Computed values

Compound & Symmetry & Method & Remark & Energy of mixing from HgTeSe2 and HgTeS2 in the C2/m structure [meV/atom] \\
\hline
HgTeSeS & C2/m & rVV10 & doubtful: the cell and its end members may not have kept one structure & 4.005 \\
Hg2Te2SeS3 & Cm & r2SCAN+D3(BJ) & doubtful: the cell and its end members may not have kept one structure & 4.098 \\